Computed values

| Crystal | Method | ρ_calc [g/cm3] | Decomposition energy ΔEd (compound minus competing phases) [meV/atom] | Cohesive energy Ec [eV per atom] | measured |
|---|---|---|---|---|---|
| anticotunnite Li2O | r2SCAN meta-GGA | 2.19 | 89 | 3.89 | Li2O (CaF2 type, Fm-3m): density = 2.013 g/cm³; Li2O (Fm-3m): cohesive energy = 4.16 eV per atom |